Q: What does r2SCAN give for cubic Zn$_{2}$IrHf in Fm$\bar{3}$m?
A: The formation energy per atom is -0.44 eV/atom.

Task: estimate the r2SCAN result for TaRu in P2/m.
Answer: bulk modulus K 266 GPa